[r2SCAN+rVV10 and r2SCAN] rock-salt PbSe (space group Fm-3m, No. 225): average ħω_LO = 18 meV
[HSE06 + SOC] Sr2SnSeS3 (space group Ama2, No. 40), mobile holes (h⁺): largest ratio of power factor to scattering time at room temperature = 7.1 ×10¹⁰ W/(m K² s), largest ratio of power factor to scattering time at 600 K = 13 ×10¹⁰ W/(m K² s), largest ratio of power factor to scattering time at 900 K = 15 ×10¹⁰ W/(m K² s)
[DFT (r2SCAN)] BaSr2In6O12 (space group P-6, No. 174), at a temperature of 300 K: cubic anharmonic force as a percentage of the harmonic force at classical thermal displacements = 17, percentage contribution of four-phonon processes to the scattering of heat-carrying phonons = 7, Wigner coherence term as a percentage of total κL = 10
[DFT (r2SCAN)] Y6SeO12 (space group R-3): calculated E_gap = 2.76 eV
[r2SCAN+rVV10] CuAu-ordered CuAlSe2 (space group P-4m2), at 300 K: κ_lat (a axis) = 2.6 W/m-K, κL along b = 2.6 W/m-K, lattice thermal conductivity along [001] = 0.70 W/m-K
[r2SCAN + SOC] ScVO4 (space group Cmcm), electrons: absolute Seebeck coefficient S(T = 900 K) at doping level N = 1e+18 cm⁻³ = -705 μV K⁻¹, absolute Seebeck coefficient S(T = 900 K) at doping level N = 1e+19 cm⁻³ = -507 μV K⁻¹, absolute Seebeck coefficient S(T = 900 K) at doping level N = 1e+20 cm⁻³ = -313 μV K⁻¹, absolute Seebeck coefficient S(T = 900 K) at doping level N = 1e+21 cm⁻³ = -147 μV K⁻¹
[HSE06 + SOC] AsSeS (space group C2/m, No. 12): undoped Seebeck coefficient at 600 K = -105 μV K⁻¹, undoped Seebeck coefficient at 900 K = -90 μV K⁻¹
[hybrid DFT (HSE06)] BaCu2SnSeS3 (space group P1, No. 1): high-frequency dielectric constant = 6.05, refr. index = 2.46, birefringence δ = 0.375, sub-gap reflectivity R = 0.178, electronic part of the polarisability (αel) = 29.0 Å³ per formula unit
[DFT (r2SCAN)] RbCuC2 (space group P42/mmc, No. 131): average self-force constant of Rb = 25 N/m, average self-force constant of Cu = 198 N/m, average self-force constant of C = 554 N/m
[DFT (r2SCAN)] MgRh6P4 (space group P-6m2, No. 187): ħω_max = 54 meV
[DFT (r2SCAN)] Cr3C2 (space group Cmcm, No. 63): percent expansion of the a axis for 1% volume expansion = 0.29, Δb/b (%) per 1% ΔV/V = 0.30, per cent change in c-axis length for a unit-cell volume change of 1 per cent = 0.41
[DFT (r2SCAN)] Sr3Sc2MoO9 (space group C2/m, No. 12): convex hull distance ΔE_hull = 0.0 meV/atom, cohesion energy = 6.21 eV atom⁻¹, ρ = 5.04 g/cc